DFT results

Crystal & Space group & Functional & Result \\
\hline
Rh₇Ru₅ & Cmmm & r2SCAN & orbital-resolved DOS at EF for Ru 4d (eV⁻¹ per Ru atom) 0.96; orbital-resolved DOS at EF for Rh 4d (eV⁻¹ per Rh atom) 0.77 \\
Sn₃Ti₅O & P6₃/mcm & r2SCAN & orbital-resolved DOS at EF for Ti 3d (eV⁻¹ per Ti atom) 1.00; orbital-resolved DOS at EF for Sn 5s (eV⁻¹ per Sn atom) 0.005; orbital-resolved DOS at EF for Sn 5p (eV⁻¹ per Sn atom) 0.067; orbital-resolved DOS at EF for O 2p (eV⁻¹ per O atom) 0.096 \\